DFT (PBE) predicts that SnSi7C8 (space group F-43m) has a calculated max. energy gap near E$_{F}$ of 1.409 eV and a calculated occupied-unoccupied gap of 1.409 eV.